Calculated properties

At the LDA level, As7 Nb2 P1 Ta2 [P1] (remark: doubtful: it includes the strain energy of another functional's geometry) shows an energy of mixing from TaNbAs4 and TaNbP4 in the Cm structure of 5.517 meV/atom.
At the TM level, As3 Nb2 P5 Ta2 [P1] (remark: doubtful: it includes the strain energy of another functional's geometry) shows an energy of mixing from TaNbAs4 and TaNbP4 in the Cm structure of 15.16 meV/atom.
At the HISS level, As1 Nb2 P7 Ta2 [P1] shows an energy of mixing from TaNbAs4 and TaNbP4 in the Cm structure of 8.439 meV/atom.